DFT results

We ran MACE-MPA-0 (machine-learned potential) on FeNa$_{3}$O$_{4}$ [Pmn2$_{1}$, No. 31] (under biaxial strain of +0.8% in the (001) plane) and found that its strain-induced change in total energy is 0.372 meV/atom and its average in-plane stress (tensile positive) is 0.565 GPa.
We ran HSE06@PBE on Sn3GeO4 [P21] (-2% biaxial strain in the (010) plane) and found that its computed minimum vertical band gap is 2.149 eV.
When Sn$_{6}$SSe$_{5}$ [Amm2, No. 38] (under biaxial strain of -1% in the (001) plane) is calculated with rev-vdW-DF2, the volume is 26.0 Å³/atom.
When GeSi$_{9}$ [I$\bar{4}$m2, No. 119] (uniaxial strain ε = -1.6% along [100]) is calculated with PBEsol (remark: doubtful: the gap is so narrow that the bands may be inverted), the average electron effective mass is 0.26 m_0.
We ran PBEsol on MgHgSe2 [Pm] (+1% biaxial strain in the (001) plane) and found that its average electron effective mass is 0.07 m_0.
We ran PBE0@PBE on In3P2As [Cc] (-0.5% uniaxial strain along [001]) and found that its computed band gap E$_{g}$ is 1.61 eV.
We ran PET-OMat-S (machine-learned potential) on Zn$_{3}$CdSTe$_{3}$ [Pm, No. 6] (remark: without LO-TO splitting) and found that its top zone-centre optical mode is 277 cm^-1.
We ran PBE on GeHfO4 [Cmmm] and found that its low-frequency dielectric constant is 22.0.